cubic LiInCr₄S₈ (F4̄3m); r2SCAN + spin-orbit coupling; spin magnetization 0.53 T